{"compound": "gallium arsenide (GaAs)", "system": "S substitutional on As next to a Sn substitutional on Ga (SAs–SnGa), charge 0, C3v symmetry, atom: the defect's S, with 3 Ga as neighbours", "method": "r²SCAN", "remark": "the structure may be metastable in r2SCAN", "single-atom spring constant k_max along the stiffest direction with all other atoms clamped [eV/Å²]": 9.78, "second-largest eigenvalue of the single-atom Hessian (all other atoms frozen) [eV/Å²]": 9.77, "on-site force constant along the softest direction (all other atoms fixed) [eV/Å²]": 3.01}
{"compound": "HfZrO4", "space_group": "P21", "system": "interstitial Cr, an ordered alloy", "method": "HSE", "remark": "a lower state may be missing; less sure for a partly filled d or f shell; an unsure finite-size correction; the host's gap may be too narrow; this method missed its lab check", "E(+5/+4) - E_VBM [eV]": 0.32, "E_CBM - E(+5/+4) [eV]": 5.41}